crystal; system; method; remark; result
Si(100)-(2×1), with one H on each dimer atom; band of the bend of SiH bonded to three Si (4 modes per cell) at the reacting site before the step Si-H* + HfI4 → Si-HfI3* + HI, 1.2 nm² cell; r2SCAN+rVV10; not checked against measurements; infrared intensity (per cell, field normal to the surface) 0.5 km/mol
hydroxylated α-Al2O3(1-102) surface with 4.1 terminal and 4.1 bridging OH groups per nm²; "band of the Si-O stretch of O bonded to Al and Si (mixed with the Al-O stretch of O bonded to Al and Si; one mode per cell) at the reacting site after the step O-H* + SiMe3(NMe2) → O-SiMe3* + HNMe2, simulation cell of 1.2 nm²"; PBEsol; "not checked against measurements; the product may have lower forms; rough, from few k-points"; infrared intensity (per cell, summed over both in-plane directions) 58 km/mol
hydroxylated (101) face of α-cristobalite SiO2 with 4.9 OH nm⁻² present as single silanols; "band of the torsion of OH bonded to Si (mixed with the skeletal bend at C bonded to three C and Ru; one mode per cell) at the reacting site after the step O-H* + Ru(EtCp)(dmpd) → O-Ru(dmpd)* + EtCpH (dmpd = 2,4-dimethylpentadienyl), simulation cell of 1.6 nm²"; PBEsol; "not checked against measurements; the product may have lower forms; less sure, as it couples to atoms that were held; rough, from few k-points"; infrared intensity (per cell, summed over both in-plane directions) 33 km/mol
OH-covered monoclinic HfO2(-111) (2.3 terminal OH nm⁻², 2.3 bridging OH nm⁻²); "band of the Hf-O stretch of O bonded to two Hf and Ru (mixed with the skeletal bend at Hf bonded to six O; one mode per cell) at the reacting site after the step O-H* + Ru(EtCp)(dmpd) → O-Ru(EtCp)* + Hdmpd (dmpd = 2,4-dimethylpentadienyl), simulation cell of 1.3 nm²"; PBEsol; "not checked against measurements; the product may have lower forms; less sure, as it couples to atoms that were held"; infrared intensity (per cell, field normal to the surface) 51 km/mol
amorphous InGaZnO4 surface carrying 6.9 × 10¹⁴ OH/cm²; "band of the rock of CH3 bonded to Sn (the lower in wavenumber of 2 such; 3 modes per cell) at the reacting site before the step O-SnMe3* + H2O → O-SnMe2(OH)* + CH4 (earlier: SnMe4 binds at O-H and loses Me as CH4), simulation cell of 1.2 nm²"; r2SCAN+rVV10; "not checked against measurements; one small patch, and a learned potential made the glass"; infrared intensity (per cell, field normal to the surface) 3.9 km/mol
bare Mo(110); "band of the bend of CH bonded to two C and Ru (the 2nd highest in wavenumber of 6 such; one mode per cell) at the reacting site after the step RuCp2 → Ru(C5H5)* + C5H5*, 1.1 nm² cell"; r2SCAN+rVV10; "not checked against measurements; the product may have lower forms"; infrared intensity (per cell, field normal to the surface) 0.0 km/mol
β-Si3N4(0001) with surface densities of 6.0 nm⁻² for NH2 and 6.0 nm⁻² for NH; "band of the Mo-N stretch of NH2 bonded to Mo (one mode per cell) at the reacting site after the step N-MoF5* + NH3 → N-MoF4(NH2)* + HF (earlier: MoF6 binds at N-H and loses F as HF; one surface proton had also moved), simulation cell of 1.5 nm²"; rev-vdW-DF2; "not checked against measurements; the product may have lower forms"; infrared intensity (per cell, field normal to the surface) 47 km/mol
hydroxylated (0001) surface of wurtzite ZnO with 5.6 bridging OH groups per nm²; band of the O-H stretch of weakly hydrogen-bonded OH bonded to three Zn (one mode per cell) at the reacting site after the step O-H* + SiMe3(NMe2) → O-SiMe3* + HNMe2, simulation cell of 1.1 nm²; r2SCAN+rVV10; "not checked against measurements; the slab has an unscreened polarization field; the product may have lower forms"; infrared intensity (per cell, field normal to the surface) 13 km/mol
H-terminated Ge(110) (apart from the reaction site); band of the bend of GeH bonded to three Ge (4 modes per cell) at the reacting site after the step SiH3CH3(g) → SiH2CH3* + H* (at two bonded surface atoms (bare Ge and bare Ge)), simulation cell of 1.4 nm²; r2SCAN+rVV10; "not checked against measurements; the product may have lower forms"; infrared intensity (per cell, field normal to the surface) 2.9 km/mol